Y2MgAl3 in R-3m was studied in r²SCAN, where its net magnetic moment μ equals 0.00 μB/atom.
Within r²SCAN, LiLuSi2N4 in Pc is found to have a net magnetic moment μ of 0.00 μB/atom.
Hf1 Li2 N2 in P-3m1, #164 was studied in r²SCAN, where its net magnetic moment μ equals 0.00 μB/atom.
C3 N1 Ti4 in Pm-3m, #221 was studied in DFT-LDA, where its net magnetic moment μ equals 0.00 μB/atom.
Within r²SCAN, Eu1 F6 La1 Rb1 in P3, #143 (remark: the magnetic order is undecided) is found to have a net magnetic moment μ of 0.78 μB/atom.
Within r²SCAN, Al1 F6 Ga2 Na1 in Fm-3m, #225 is found to have a net magnetic moment μ of 0.00 μB/atom.
Within r²SCAN, Au5 In1 Y2 in P4/mmm, #123 is found to have a net magnetic moment μ of 0.00 μB/atom.
Within r²SCAN+rVV10, F2 Hf1 O2 Zn1 in P2/c, #13 is found to have a net magnetic moment μ of 0.00 μB/atom.